{"compound": "ordered ZnGaAlAs2Se0.5S0.5", "space_group": "P3m1, No. 156", "method": "HSE06", "formation energy [eV/atom]": -0.64}
{"compound": "RhZn3As3", "space_group": "Pca21", "method": "r²SCAN+rVV10", "formation energy [eV/atom]": -0.17}
{"compound": "ordered RhAs0.8P0.2", "space_group": "Pmc21, No. 26", "method": "r²SCAN+rVV10", "volume [Å³/atom]": 15.1}
{"compound": "B26P3", "space_group": "P-1, No. 2", "method": "r²SCAN", "calculated band gap [eV]": 1.63}
{"compound": "GeNb2O7", "space_group": "P21/c, No. 14", "method": "r²SCAN+rVV10", "volume [Å³/atom]": 10.8}
{"compound": "CrB", "space_group": "Cmcm, No. 63", "method": "r²SCAN", "shear modulus [GPa]": 239, "Young's modulus [GPa]": 560}
{"compound": "Mg3Be4P4S", "space_group": "R-3m, No. 166", "method": "r²SCAN+rVV10", "formation energy [eV/atom]": -0.76}
{"compound": "ordered FrNdMg0.5Cd0.5Po3", "space_group": "P3m1, No. 156", "method": "r²SCAN+rVV10", "bulk modulus [GPa]": 28}
{"compound": "YRhWO6", "space_group": "P-31c, No. 163", "method": "r²SCAN", "density [g/cm³]": 6.99, "energy above competing phases [meV/atom]": 50, "cohesive energy [eV/atom]": 6.22}
{"compound": "SrTiF6", "space_group": "R-3m, No. 166", "method": "r²SCAN", "shear modulus [GPa]": 24, "Young's modulus [GPa]": 64}
{"compound": "Fe3Ni2Cu3", "space_group": "P4mm, No. 99", "method": "r²SCAN", "bulk modulus [GPa]": 174}
{"compound": "HfTi2N4", "space_group": "C2/m, No. 12", "method": "r²SCAN", "volume [Å³/atom]": 10.7}
{"compound": "CrTe(210)", "space_group": "Fm-3m, No. 225", "method": "r²SCAN", "work function [eV]": 4.34}
{"compound": "RuPd15Be16", "space_group": "Fm-3m, No. 225", "method": "r²SCAN", "formation energy [eV/atom]": -0.58}
{"compound": "Mg3Ga2O4", "space_group": "P1, No. 1", "method": "r²SCAN", "volume [Å³/atom]": 14.9}
{"compound": "Cu2Zr2O5", "space_group": "P21", "system": "no spin", "method": "r²SCAN", "volume [Å³/atom]": 11.9}
{"compound": "V4ZnSi3", "space_group": "I4/mmm, No. 139", "method": "r²SCAN", "volume [Å³/atom]": 12.9}
{"compound": "Mn2WO7", "space_group": "Immm, No. 71", "method": "r²SCAN+U+rVV10", "net magnetic moment [μB/atom]": 0.00}
{"compound": "Cu3FeSc2Rh2O9", "space_group": "P-6m2, No. 187", "method": "r²SCAN+U", "shear modulus [GPa]": 50, "Young's modulus [GPa]": 136}
{"compound": "Ba2As", "space_group": "I4/mmm, No. 139", "method": "the RPA on formation and cohesion (on r²SCAN's orbitals)", "formation energy by the RPA [eV per atom]": -1.02, "cohesive energy by the RPA [eV per atom]": 3.16}
{"compound": "Cr3MnAl2", "space_group": "P4mm, No. 99", "method": "r²SCAN", "formation energy [eV/atom]": -0.15}
{"compound": "MnCoB2", "space_group": "Pmma", "method": "r²SCAN", "shear modulus [GPa]": 169, "Young's modulus [GPa]": 417}
{"compound": "Ti2Mn3Al(11-23)", "space_group": "P63/mmc, No. 194", "system": "nonmagnetic calculation", "method": "PBEsol", "surface energy [J/m2]": 2.95}
{"compound": "AlC", "space_group": "R-3m, No. 166", "method": "PET-MAD, harmonic, on a structure that the potential relaxed and DFT didn't", "lowest optical phonon at Γ (negative if imaginary) by a learned potential [cm⁻¹]": 66, "highest phonon at Γ without the LO shift by a learned potential [cm⁻¹]": 1867, "lowest phonon among the waves that double the cell (negative if imaginary) by a learned potential [cm⁻¹]": 25, "most imaginary phonon (negative, or 0 if there is none) by a learned potential [cm⁻¹]": 0, "top of the phonon spectrum by a learned potential [cm⁻¹]": 1867, "mean phonon frequency by a learned potential [cm⁻¹]": 495}